Calculated properties

crystal	space group	system	theory	E_form [eV/atom]	experimental value
GaAg₉Ru₁₀Zr₅Sc₁₀	I4	-	PBEsol	-0.51	-
BiSc4Se3	P4/nmm	-	rev-vdW-DF2	-1.40	-
PbAs₂O₆	P3̄1m	-	r2SCAN	-1.39	-
Mg₅Rb₅CsBr₂Cl₁₄	I4mm	-	r2SCAN+rVV10	-2.26	-
omega-WB₂	-	-	r2SCAN	-0.33	-
Cu₁₆AgLa₁₅O₄₈	R32	-	r2SCAN+U	-2.12	-
RhTlTe₂	P6₃/mmc	no spin	r2SCAN+rVV10	-0.36	-
Al₄La₇B₃₆	I4/mmm	-	r2SCAN	-0.58	-
RbCsC₂O₄	P2₁/c	-	r2SCAN+rVV10	-1.71	-
PdNiY₃	C2/m	-	r2SCAN	-0.53	-
IrCo₃B₄	Pm	-	r2SCAN	-0.22	-
ordered WSe₁.₅S₀.₅	Pnma	-	r2SCAN	-0.69	-
Nb₄N₅	I4/m	-	r2SCAN	-1.23	-
TiZr₃O	Pm3̄m	-	r2SCAN+rVV10	-1.18	-
Zn₅Ni₄As₄	P4̄3m	-	r2SCAN	-0.14	-
ScPO₄	I4₁/a	-	r2SCAN	-3.06	-
Pt₂₁Co₃Tm₈	I4/mmm	-	r2SCAN	-1.04	-
Mo₃Ta₂O₁₄	R3̄m	-	r2SCAN+rVV10	-2.43	-
Cs2S	I4/mcm	-	r2SCAN+rVV10	-1.12	Cs2S (Pnma): formation enthalpy -87 kcal/mol (298 K)
Au₄YK	P6/mmm	-	r2SCAN	-0.58	-
CuY₈Sr₃F₃₂	P1	-	r2SCAN0	-4.33	-
AuRbSe₃	C2/c	-	r2SCAN+rVV10	-0.52	-
BeCd₂MgTe₄	I4̄	-	PBEsol	-0.47	-
GaY₂Te	Cmcm	-	r2SCAN+rVV10	-1.21	-
AlTi3O8	P2/m	-	r2SCAN+U	-3.09	-
Al₉Co₂Ba	P6/mmm	-	r2SCAN	-0.42	-
Nb₃₅MgN₁₈	Cm	-	r2SCAN	-1.03	-
Ru₂CoW	Cmcm	-	r2SCAN	0.00	-
Al₇Ga₈YAs₁₆	I4̄2m	-	HSE06	-0.54	-
ordered Ta₀.₅Nb₀.₅O₂	C2/m	-	r2SCAN	-2.82	-
Mo₂FeAgO₈	C2/c	-	r2SCAN+U	-1.67	-
Ni₆B₅	Pnma	-	r2SCAN	-0.26	-